Q: What does HSE06 give for NaLi<sub>3</sub>Cl<sub>3</sub>Br [Pm-3m, No. 221] (remark: doubtful: it includes the strain energy of another functional's geometry)?
A: The energy of mixing from Li4Cl3Br and Na4Cl3Br in the Pm-3m structure is 18.92 meV/atom.